Computed values

compound	symmetry	system	theory	remark	result
InGaTe2S	Cm	-	r2SCAN+D3(BJ)	-	m_e* 0.17 mₑ
BiSb3SeTe5	Cm	-	rVV10	without LO-TO splitting	highest phonon wavenumber at q = 0 (without LO–TO splitting) 157 cm^-1
Ga2Se2S	Cm	-	MACE-MPA-0+D3(BJ) (machine-learned potential)	-	frequency of the lowest Γ-point optical mode (negative values denote imaginary frequencies) 27.88 cm^-1
BeZn3S2Se2	Cmm2	-0.5% biaxial strain in the (001) plane	r²SCAN	-	average volume per atom 19.6 Å^3/atom